DFT results

Calculations on interfacial diffusion of C at the Ir(111)/TaN(0001) coincidence interface with Ta-terminated WC-type TaN (domain-matched at 16:13 surface unit cells, 13.9° twist, TaN carrying strains of 2.7% and 2.7%) with RPBE (remark: the same calculation in r2SCAN missed its lab check; an idealized interface) yield a diffusion barrier of interstitial C along [-101] of 2.48 eV and a diffusion barrier of interstitial C along [1-21] of 2.48 eV.

With LAK on r2SCAN geometries, we obtain for GaN (space group P6_3mc) doped with 6.1×10²⁰ cm⁻³ of Y replacing 1.39% of the Ga atoms (periodic dopants in the neutral charge state, lattice vectors of the r2SCAN-relaxed undoped host, spin-orbit effects omitted) (remark: not checked against measurements) an E_V(doped) − E_V(undoped) with the host cores aligned of -0.020 eV, a Bloch character retained by the valence band edge of 99 %, an atom-projected weight of Y at the valence band edge E_V of 0.5 %, a CBM shift upon doping, with host-core alignment of 0.026 eV, a conduction-band-edge spectral weight after doping of 98 % and an Y-projected weight of the conduction-band edge of 0.5 %.

Calculations on Hf-O bond cleavage in the Hf(OH)3-OAl(OH)2(H2O) cluster model of doped or mixed HfO2 by HCl in aqueous solution (3 extra explicit H2O, [preassociated etchant] = 1 M, direct route, no adduct) with LC-ωPBE-D3(BJ)/SMD//B3LYP-D4 (remark: this method missed its lab check; the change with temperature is unreliable; the metal has fewer neighbors than in many solids, so may react far more easily than its film; the metal may hold too few waters; ωB97M-V's barriers on metals are below measured ones; forms with a further bridge, which can be much lower, were left out) yield a decadic logarithm of the Eyring–Polanyi rate per bond in s⁻¹ at 80 °C with the pre-formed etchant complex at 1 mol dm⁻³ of 3.9.

Calculations on a single Fe adatom at a close-packed step of Pt(100) with transition-state theory on r2SCAN+rVV10 (remark: this method missed its lab check on barriers) yield a periphery-diffusion hopping rate per path along the foot of the step at 25 °C of 0.10 s⁻¹, a periphery-diffusion hopping rate per path along the foot of the step at 100 °C of 60 s⁻¹, a periphery-diffusion hopping rate per path along the foot of the step at 250 °C of 84000 s⁻¹ and a periphery-diffusion hopping rate per path along the foot of the step at 400 °C of 4.7e+06 s⁻¹.

With r2SCAN+rVV10, we obtain for a shorted capacitor of tetragonal (P4mm) BaTiO3 (001) on SrO-ended SrRuO3(001) and under TiN(001) (17 cation planes thick, ending in TiO2, cubic perovskite SrRuO3 and rock-salt TiN strained to fit the film, abrupt single-domain model, polarized away from the top interface) (remark: not checked against measurements; the top electrode is strained by up to 6.1%; sensitive to the k-mesh; sensitive to spin; a band edge is near the Fermi level in r2SCAN+rVV10, so carriers may spill into the film) a displacement field D in the middle of the film of 34.3 μC/cm2.

Calculations on cation-deficient wurtzite AlN with 2.08% of cation sites vacant to compensate O on 6.25% of anion sites ((0001) film at +3% biaxial strain, Al47N45O3 cell, lowest unconstrained path found for polarization reversal in 48 formula units) with HSE06 on r2SCAN+rVV10 geometries yield a computed E_g (at the transition state) of 4.6 eV.

Calculations on the reaction SiH2Cl2* → SiHCl2* + H* on Si-terminated Mo3Si(110) precovered with 3.0 CO per nm² (1.35 nm² cell) with harmonic transition-state theory on r2SCAN+rVV10//rev-vdW-DF2 (remark: the same calculation in rev-vdW-DF2 missed its lab check on clean surfaces' barriers) yield a log10 of the reactive sticking coefficient at 300 °C, neglecting site blocking by the layer of 0.0.

With LAK on r2SCAN geometries, we obtain for an O atom (neighbours Ga at 1.89 Å (which has 4 O), In at 2.16 Å (4 O), In at 2.19 Å (5 O), In at 2.44 Å (5 O); 2.53 Å from the defect) at an O vacancy holding one H (charge +1; as H on metal; the missing O was bonded to 3 In; nearest metals In at 2.1 Å, In at 2.2 Å, In at 2.6 Å, Ga at 2.7 Å and Ga at 3.2 Å) in amorphous In-Ga-Zn-O (In:Ga:Zn = 2:1:3) (remark: such values missed their lab check; a learned potential made the glass) a ¹⁷O NMR quadrupolar coupling parameter C_Q of 2.97 MHz and a η_Q of 0.62.

Calculations on a surface Mo atom (bonded to 10 Mo, and to F and S of the adsorbate; level with the adsorbate-free surface's top heavy atom; one of 3 alike) beside reacted SF4 (split into S (on Mo) and 4 × F (on Mo)) on bare Mo(110) (coverage 0.89 per nm²) with r2SCAN+rVV10 (remark: other products may be lower) yield a minimum Mo–Mo bond length of 2.65 angstrom, a length of the longest molybdenum–molybdenum bond of 3.19 angstrom, a Mo–F(ads) bond length of 2.18 angstrom and a Mo–S(ads) bond length of 2.75 angstrom.

With r²SCAN, we obtain for interstitial O near the interface of amorphous ZrO2 on amorphous Al2O3 (1.5 Å into the amorphous Al2O3 from interface 1, bonded to 1 Al + 3 Zr at charge +2, bonded to 3 Al + 1 Zr at charge -2) (remark: one site in one model; one charge is only metastable; the glass itself may hold the carrier; the defect moves or rebonds away from this site; its depth differs with its charge; the same calculation in HSE06 missed its lab check) an E_t − E_v (+1/0), a-ZrO2 of -0.18 eV.

Calculations on SiH2Br2 on the Sc/Si-terminated ScSi(010) surface (c < a < b setting) with detailed balance with unit sticking on optB88-vdW//rev-vdW-DF2 (remark: the same calculation in rev-vdW-DF2 missed its lab check on binding energies; an adsorbate has partly split; some starts fell apart, so it may be short-lived) yield a log10 of the thermal desorption rate constant k_des in s⁻¹ at 200 °C of -18.7, a log10 of the thermal desorption rate constant k_des in s⁻¹ at 300 °C of -12.7 and a log10 of the thermal desorption rate constant k_des in s⁻¹ at 400 °C of -8.5.

Calculations on a Pt substitutional on Al (Pt(Al)) in aluminum nitride AlN (charge -2, spin 1/2, about C1 symmetry, nucleus: Pt with 3 N at 2.06 to 2.18 Å, part of the defect and with the most spin) with r2SCAN on HSE06 geometries (remark: transition-metal guests' couplings missed their lab check; the orbital term is left out, and may be large; in a test radical the isotropic part was over 25% off the all-electron value) yield an anisotropic ¹⁹⁵Pt hyperfine coupling constant b (A∥ = a + 2b) of -250 MHz.

Calculations on a Mn substitutional on Si (Mn(Si)) in β-SiC (spin-5/2 defect in the -2 charge state, nearly tetrahedral (T_d) symmetry, 3C host) with r2SCAN on HSE06 geometries yield a total spin-up minus spin-down population of the C atoms of 0.43 electrons, a total spin-up minus spin-down population of the Mn atoms of 3.97 electrons and a total spin-up minus spin-down population of the Si atoms of 0.60 electrons.

With ωB97M-V/C-PCM//B3LYP-D4, we obtain for the aqueous hydrolysis of the Si-O bond of Si(OH)3-OPO(OH)2 (a cluster model of phosphosilicate glass) assisted by NH3 (3 additional explicit water molecules, 1 M etchant, associative pathway, not the lowest path found) (remark: this method missed its lab check) an activation free energy at 25 °C (largest rise from the reactants or any earlier minimum) of 51.0 kJ/mol.

Calculations on polar orthorhombic (Pca21) HfO2 with Mg on 3.12% of the cation sites and Mo on 3.12% of the cation sites (stress-free, one quasi-random Hf30MgMoO64 cell, lowest unconstrained path found for polarization reversal in 32 formula units) with r2SCAN+rVV10 (remark: not checked against measurements) yield a switching barrier E_b of 55.2 meV per formula unit.

Calculations on Ge dangling bond back-bonded to two Ge and one O near the Al2O3/Ge(001) interface (0.9 Å into the Ge from interface 1, the upper (001) face of Ge against Al2O3, total charge 0, reaction: Ge• + HCl → Ge-Cl + H) with HISS (remark: one path at one site in one model; the released atom ends up bonded, not free; not checked against measurements) yield a formation energy of the initial state from the neutral dangling bond and gas-phase HCl of 0.65 eV, a transition-state energy relative to the isolated neutral dangling bond and gas-phase HCl of 0.95 eV and a final-state energy relative to the isolated neutral dangling bond and gas-phase HCl of -0.39 eV.

Calculations on an unsupported (110) film with a thickness of 1.76 nm, made of intermetallic Os2Al3 in I4/mmm (8-layer slab) with PBEsol on rescaled r2SCAN geometries (remark: not checked against measurements) yield a formation energy per atom relative to the parent bulk crystal at 0 K of 0.232 eV/atom and an excess energy per unit nominal surface area at 0 K of 2.40 J/m².

Calculations on the C–Ge complex (C(i)–Ge(C)) in cubic diamond (C) (charge +1, C1 but nearly Cs symmetry, local vibrational mode: the highest of 3 found about its light atoms, mainly a stretch of C-C) with PBEsol at r2SCAN's lattice yield a vibrational frequency in the harmonic approximation of 1865 1/cm.

Calculations on a freestanding (-111)-oriented monoclinic HfO2 (P21/c) thin film with a thickness of 6 cation layers (2 substitutional Dy (Hf site, second cation layer) and 1 V_O per 44 Å² supercell, clean slab) with r2SCAN+rVV10 (remark: not checked against measurements; includes a move of the O vacancy to the surface) yield a mean doping-induced bond-vector change in cation layer 1 from the dopant-side face of 0.80 angstrom, a mean doping-induced bond-vector change in cation layer 2 from the dopant-side face of 0.48 angstrom, a mean doping-induced bond-vector change in cation layer 3 from the dopant-side face of 0.23 angstrom, a mean doping-induced bond-vector change in cation layer 4 from the dopant-side face of 0.12 angstrom, a mean doping-induced bond-vector change in cation layer 5 from the dopant-side face of 0.06 angstrom and a mean doping-induced bond-vector change in cation layer 6 from the dopant-side face of 0.04 angstrom.

Calculations on Ta(CH3O)5(NH)* isomerization to Ta(CH3OH)(CH3O)4N* on ε-TaN(10-11) (N termination) with RPBE//rev-vdW-DF2 (remark: this method puts whole depositions too far uphill) yield a reaction energy E_rxn, non-interacting separate adsorbates of 0.64 eV.

With r2SCAN+rVV10, we obtain for rutile TiO2 codoped with 1 Zn_Ti and 2 Sb_Ti per 16 f.u. (lowest-energy configuration found, relaxed to zero stress, space group P1, parent rutile axes with a ≤ b) (remark: not checked against measurements; the rutile cell can't hold a distortion that may lower it; functionals disagree on whether it's polar; the cell is polar, so this may be a frozen ferroelectric's response; its symmetry isn't settled; undoped rutile TiO2 comes out much too soft; includes local shifts around the defects) an ionic contribution to the polarization based on formal charges of 4.8 μC/cm2.

With r²SCAN, we obtain for an O atom (bonded to 4 In; 3.36 Å from the defect) at interstitial H (charge +1; as a hydroxyl; nearest metals Ga at 2.4 Å, In at 2.6 Å, Ga at 2.7 Å, In at 2.7 Å and Ga at 2.8 Å) in amorphous ternary oxide containing indium and gallium in a mole ratio of 2 to 1 (remark: such values missed their lab check; a learned potential made the glass) a ¹⁷O NMR quadrupolar coupling parameter C_Q of 1.75 MHz and a η_Q of 0.79.

With HSE06 on r2SCAN geometries, we obtain for an O atom (bonded to 4 In at 2.09 to 2.35 Å) in amorphous In-Ga-Zn-O (In:Ga:Zn = 5:1:6) (quenched structure 6, no defects) (remark: such values missed their lab check; a learned potential made the glass) a ¹⁷O NMR quadrupolar coupling parameter C_Q of 3.35 MHz.

With optB88-vdW//rev-vdW-DF2, we obtain for the reaction W(C6H6)* → W(cyclo[CCHCHCHCHCH])* + H* on W(110) (remark: the same calculation in rev-vdW-DF2 missed its lab check; an adsorbate's ring lies on the surface, and has nearly left its metal) a reaction barrier measured from the adsorbed reactant of 0.89 eV.

Calculations on an In atom (neighbours O at 2.05, 2.10, 2.14 and 2.35 Å; H at 1.80 Å; nearest metal Ga at 3.15 Å; 1.8 Å from the defect) at interstitial H (charge -1; as H on metal; nearest metals In at 1.8 Å, In at 2.0 Å, Ga at 3.1 Å, Ga at 3.5 Å and Ga at 3.7 Å) in amorphous In-Ga oxide (In:Ga = 1:1) with LAK ΔSCF on r2SCAN geometries (remark: not checked against measurements; a learned potential made the glass; usually not the lowest form at this charge; without the cell's charged background, about 0.2 eV higher per unit of positive charge) yield a core-electron binding energy shift ΔCEBE of In 3d from the In mean in the defect-free film of 0.01 eV.

With ωB97M-V/C-PCM//B3LYP-D4, we obtain for the aqueous Ge(OH)3-OGe(OH)3 + OH⁻ reaction (Ge–O cleavage, GeO2 cluster model) (6 extra explicit H2O, [etchant] = 1 M, associative pathway) (remark: this method missed its lab check; the change with temperature is unreliable) a log10(k_Eyring/s⁻¹) per bond at 80 °C with 1 mol/L etchant of 9.8.

With r2SCAN with a full core hole, we obtain for an O atom (neighbours Ga at 1.92 Å (which has 4 O), Ga at 1.99 Å (4 O), In at 2.10 Å (5 O), Zn at 2.32 Å (4 O); 3.8 Å from the defect) at an O vacancy (charge +2; the missing O was bonded to 2 Ga and 1 Zn; nearest metals Zn at 1.9 Å, Ga at 2.2 Å, Zn at 2.5 Å, Zn at 2.6 Å and Ga at 2.9 Å) in amorphous In-Ga-Zn-O (In:Ga:Zn = 1:1:2) (broadened by 1 eV, energy scale aligned to the experimental peak of ZnO) (remark: not checked against measurements; a learned potential made the glass; includes a lasting rearrangement of the glass) an O K-edge XAS peak cross-section (1st of 3 peaks) of 1.07 Mb, an O K-edge XANES peak height (absolute cross section, 2nd of 3 peaks) of 0.89 Mb and an O K-edge absorption cross section at the 3rd of 3 peaks of 0.38 Mb.

With PBEsol ΔSCF on r2SCAN+rVV10 geometries, we obtain for a surface O atom (bonded to 2 Ga, and to Si of the adsorbate; 0.2 Å above the adsorbate-free surface's top heavy atom) beside reacted SiMe3Cl (split into C3H9Si (on O) and Cl (on Ga)) on clean β-Ga2O3(010) surface (adsorbed at an areal density of 0.73/nm²) (remark: its lab check passed, but had no case like this; the surface is metastable, as it has a lower form; other products may be lower) a binding energy E_b of the oxygen 1s level with respect to the vacuum level of the surface without adsorbates (calibrated to one measured line) of 537.48 eV and a ΔE_B(O 1s) relative to the substrate line of 1.05 eV.

With r²SCAN, we obtain for cubic ZnS (F-43m) with Cl on 6.25% of the S sites (1.6×10²¹ cm⁻³) (periodic array of neutral dopants, at the undoped r2SCAN lattice) (remark: the same calculation in HSE06 missed its lab check) a relative change in optical effective mass due to spin-orbit coupling for the undoped host with rigid bands at the same electron density of 0.0 %.

Calculations on an In atom (bonded to 6 O; 2.57 Å from the defect) at interstitial H (charge -1; as a hydroxyl; nearest metals In at 2.4 Å, In at 2.6 Å, In at 2.8 Å, In at 2.8 Å and In at 3.5 Å) in amorphous ternary oxide containing indium and gallium in a mole ratio of 3 to 1 with LAK on r2SCAN geometries (remark: such values missed their lab check, which had only other elements; a learned potential made the glass; it may ionize in a larger cell; metals trap two of the electrons, and in HSE06 such forms are almost never as stable as charge +1; includes a lasting rearrangement of the glass) yield a ¹¹⁵In nuclear quadrupole coupling constant (C_Q) of 277 MHz.

Calculations on an O atom (bonded to 4 In; 2.71 Å from the defect) at an O vacancy with one H 2.9 Å away (charge -1; as H on metal; the missing O was bonded to 2 In, 1 Ga and 1 Zn; the metals nearest to the vacant site are Ga at 1.4 Å, In at 2.0 Å, In at 2.2 Å, Zn at 2.4 Å and Ga at 3.2 Å) in amorphous In-Ga-Zn-O (In:Ga:Zn = 3:1:1) with r²SCAN (remark: such values missed their lab check; a learned potential made the glass; the structure isn't a minimum in HSE06; it may ionize in a larger cell; metals trap two of the electrons, and in HSE06 such forms are almost never as stable as charge +1; the sign means little, as η is near 1) yield a ¹⁷O NMR quadrupolar coupling parameter C_Q of -1.87 MHz and a η_Q of 0.91.

Calculations on the reaction Ir(C2H4)2(acac)(g) → Ir(s) + C2H4(g) + 5/2 C2H2(g) + 2 CO(g) + 3 H2(g) (acac: acetylacetonate) with ωB97M(2) with measured sublimation enthalpies (remark: the same calculation in ωB97M-V missed its lab check) yield a ΔH_rxn(298 K) of 7.51 eV.